First-principles data

crystal & system & functional & remark & E$_{opt}$(+2 → +1) above E$_V$ of 4H-SiC [eV] & energy gained by relaxing the defect in charge state +1 from the geometry of charge state +2 [eV] & E$_{opt}$(+1 → +2) above E$_V$ of 4H-SiC [eV] & energy gained by relaxing the defect in charge state +2 from the geometry of charge state +1 [eV] & ΔQ (+2/+1) [amu^½ Å] \\
\hline
Si vacancy near the SiO$_2$/4H-SiC(1-100) interface & 3-C, 1-O bonded site in 4H-SiC, 0.2 Å from interface 2 & hybrid DFT (HSE06) & one site in one model; the defect moves or rebonds away from this site; this method missed its lab check & 1.64 & 0.56 & 0.47 & 0.61 & 2.1 \\